First-principles data

## wurtzite AlN:Hf with 6.25% cation-site substitution and 2.08% of cation sites vacant for charge compensation, fully relaxed, single Al₄₄Hf₃N₄₈ SQS
r²SCAN+rVV10 results
Al effective coordination number: 4.0
mean bond length at Al sites: 1.892 Å
Hf effective coordination number: 4.2
mean bond length at Hf sites: 2.047 Å
N effective coordination number: 3.9
mean bond length at N sites: 1.898 Å

## interstitial O at the coincidence interface of B20 CoSi(001) with Ta-terminated WC-type TaN(0001), one solute atom per 1.54 nm², matched at 8:21 surface cells, rotated by 0°, TaN strained by -0.5% and -1.5%
r²SCAN results
remark: not checked against measurements; an idealized interface, with no sites tried inside the TaN; may not be fully relaxed; the host has moments that may be an artifact; the interface was relaxed in a higher electronic state; the conductor would break within itself first
free surface segregation energy, bulk CoSi interstitial site → TaN fracture surface (negative when surface-bound): -6.74 eV

## bare Cu(111) surface, reaction EtI → I* + C2H5* (EtI = iodoethane), supercell area 0.88 nm², p_gas = 10 Pa
transition-state theory on rev-vdW-DF2//r²SCAN+rVV10 results
remark: this method missed its lab check on sticking probabilities; the product can fall back, so it assumes a further step that takes 1 s
log10 of the net turnover frequency in s⁻¹ at 150 °C, neglecting competing reactions: 2.9
log10 of the net turnover frequency in s⁻¹ at 250 °C, neglecting competing reactions: 0.0
log10 of the net turnover frequency in s⁻¹ at 350 °C, neglecting competing reactions: -1.9
log10 of the net turnover frequency in s⁻¹ at 450 °C, neglecting competing reactions: -3.3

## OSG (SiCOH) with two methyl groups per three Si atoms (modeled as Si₂₇C₁₈O₄₅H₅₄), reaction Si-O + H2S → Si-SH + H-O of one molecule with one Si-O bond, attack at the Si of one SiO3C1 unit, 1.63 Å bond taken as typical, leaving O shared by 2 Si with a bridging angle of 148°
PBE0-D3(BJ) on r²SCAN+rVV10 geometries results
remark: not checked against measurements; the glass is a bond-switching model
reactant complex energy with respect to the isolated molecule and the empty glass: -0.04 eV

## TaLiO₃ (space group #161), structure type LiNbO₃, compressive load ∥ [2-1-10], other σij = 0
r²SCAN results
remark: on a coarse k-mesh that may miss the band edges
band-gap energy at the highest point of the r2SCAN stress–strain curve: 3.79 eV

## isolated neutral Co–Xe atom pair, lowest electronic state found, head-on collision, vs. center-of-mass energy
scalar-relativistic ωB97M-V results
remark: not checked against measurements
distance of closest approach at 1000 eV: 0.627 Å
distance of closest approach at 3000 eV: 0.451 Å

## the gas-phase dissociative electron attachment e⁻ + GaF3(NCMe) → GaF2(NCMe)⁻ (as loosely held pieces) + F, NCMe: acetonitrile
ωB97M-V//ωB97X-D3(BJ) results
remark: not checked against measurements
thermochemical threshold at 0 K: 2.63 eV

## freestanding HfO₂ membrane with (100) faces and 6 cation layers, derived from the polar oIII polymorph (Pca2_1), polar c axis, 1 × (3 O → 2 N) per 25 Å² cell on each surface
r²SCAN+rVV10 results
remark: not checked against measurements
polar displacement in the middle of the film as a fraction of the bulk value, along the bulk displacement direction: 96 %
size of the in-plane polar shift between the cation and anion sublattices in the middle of the film: 0.276 Å
out-of-plane polar displacement of cations relative to anions at the film centre (magnitude): 0.000 Å